Computed values

Calculations on KLa2Te3 [P6_3/mmc, hexagonal] with r²SCAN+rVV10 yield an E_form of -1.76 eV per atom.
With r²SCAN+D4, we obtain for Sb8Te3 [R-3m, rhombohedral] an E_form of -0.03 eV per atom.
Calculations on AlTiTaO6 [P42nm] with DFT (r2SCAN) yield an E_form of -3.22 eV per atom.
Calculations on Cs2KCa2F7 [I4/mmm, tetragonal] with r²SCAN+rVV10 yield an E_form of -3.62 eV per atom.
With r²SCAN+rVV10, we obtain for PdPt2Sn3S3 [Pca2_1, orthorhombic] an E_form of -0.64 eV per atom.
With hybrid DFT (HSE06), we obtain for Al2S3 [R-3c] an E_form of -1.17 eV per atom. In experiments on Al2S3 (P61), the formation enthalpy is -172.9 kcal/mol, or -1.5 eV/atom (298 K, combustion microbomb calorimetry).
With r²SCAN+rVV10, we obtain for Ga2Ge2SeS [R3m, rhombohedral] an E_form of -0.45 eV per atom.
With DFT (r2SCAN), we obtain for Th2Hf3 [Cmcm, orthorhombic] an E_form of 0.09 eV per atom.
Calculations on HgBeF4 [I4_1/amd, tetragonal] with DFT (r2SCAN) yield an E_form of -2.54 eV per atom.
Calculations on SrIn2As2 [P6_3/mmc, hexagonal] with DFT (r2SCAN) yield an E_form of -0.81 eV per atom.
With DFT (r2SCAN), we obtain for Mo2GaAlGe2 [C2, monoclinic] an E_form of -0.19 eV per atom.
With r²SCAN+U, we obtain for Y7HfW7SiO32 [P1] an E_form of -2.92 eV per atom.
Calculations on Li3Mg2Zn7In3Se2S13 [P1] with r²SCAN+rVV10 yield an E_form of -1.08 eV per atom.
With r²SCAN+rVV10, we obtain for K7BaSbTe3 [Immm] an E_form of -1.13 eV per atom.
With hybrid DFT (HSE06), we obtain for CuGaSiTe4 [I-4] an E_form of -0.28 eV per atom.
With r²SCAN+rVV10, we obtain for CaNiHf2O7 [Cmcm, orthorhombic] an E_form of -3.02 eV per atom.